Simulation summary

DFT (LDA) gives a bilayer of H-MoSeTe (Se-Mo-Te from the bottom) in AbA CbC stacking (stacking notation starts at the bottom, capitals mark anions) (remark: not checked against measurements) a valence band maximum relative to the vacuum above of -4.559 eV and a conduction band minimum relative to the vacuum above of -3.679 eV.
ωB97X-D3(BJ) gives the product complex of the gas-phase protolysis Cu(P(CH3)3)Cp + HCOOH → Cu(P(CH3)3)(HCOO) + CpH (singlet) a Cu-C distance (bond that the reaction breaks) of 2.11 Å, a Cu-C Mayer bond order (bond that the reaction breaks) of 0.91, a H-O distance (bond that the reaction breaks) of 2.54 Å, a H-O Mayer bond order (bond that the reaction breaks) of 0.00, a Cu-O distance (bond that the reaction forms) of 1.95 Å and a Cu-O Mayer bond order (bond that the reaction forms) of 0.57.
PBEsol on HSE06 geometries gives the Mg_Hf–C_O complex in baddeleyite-type HfO2 (charge 0, spin 1, on the O site with 3 Hf at a mean 2.08 Å, about C1 symmetry, nucleus: O with 3 Hf at 2.13 to 2.18 Å and 1 Mg at 2.29 Å, 2.68 Å from the atom with the most spin) (remark: the ground state is unsure) an isotropic ¹⁷O hyperfine coupling a of -10.4 MHz, an axial ¹⁷O hyperfine coupling b (A∥ = a + 2b) of -2.72 MHz, a quadrupole coupling eQVzz/h of ¹⁷O of 0.85 MHz and a net spin on the atom (in its Voronoi cell) of 0.046 electrons.
r2SCAN ΔSCF on HSE06 geometries predicts that an Al atom (bonded to 4 O at 1.74 to 1.89 Å; 2.6 Å from the defect's centre; 2.2 Å into the amorphous Al2O3 from the interface) at interstitial O (charge 0; 1.4 Å into the amorphous Al2O3 from the interface) in a stack of amorphous InGaZn4O7 with an amorphous Al2O3 overlayer (remark: atoms' shifts narrowly missed their lab check; one small model of the interface; includes a wider rearrangement of the stack; atoms move off their sites; the frozen core made Al's shifts 12% off in test molecules) has a core-level Al 2p binding-energy shift (relative to the mean line inside the amorphous Al2O3 without the defect) of 0.84 eV.
LAK on r2SCAN geometries gives an O atom (bonded to 1 In and 2 Ga; 2.94 Å from the defect) at interstitial H (charge -1; as H on metal; nearest metals In at 1.8 Å, In at 2.3 Å, Ga at 2.5 Å, In at 3.2 Å and Ga at 3.5 Å) in amorphous In-Ga-O with In:Ga = 2:1 (remark: such values missed their lab check; a learned potential made the glass; usually not the lowest form at this charge) a quadrupole coupling C_Q of ¹⁷O of 4.92 MHz.
B2GP-PLYP-D3(BJ)//ωB97X-D3(BJ) gives gaseous CoCp(CO)(OH2) (name: aqua(carbonyl)(cyclopentadienyl)cobalt) (remark: not checked against measurements; spin-contaminated) an anion vertical detachment energy (the anion is in loosely held pieces) of 1.50 eV.
optB88-vdW//rev-vdW-DF2 predicts that ZrCl4* + AlCl3* → AlCl4* + ZrCl3* on the Al-terminated (110) surface of D0₂₃ ZrAl3 (remark: this method puts whole depositions too far uphill) has a reaction energy (each species adsorbed separately) of 0.92 eV.
harmonic transition-state theory on rev-vdW-DF2 predicts that the reaction SiH2I2* → SiH2I* + I* on Ru/Si-terminated CsCl-type RuSi(110) precovered with 7.2 Cl per nm² (0.97 nm² cell) (remark: this method missed its lab check on clean surfaces' barriers; the layer rearranges into a higher form than its reference, and a lower one may exist; the surface itself rearranges; only an estimate, as no saddle converged) has a log10 of the backward rate constant in s⁻¹ (300 °C, per site at unit coverages) of 5.4.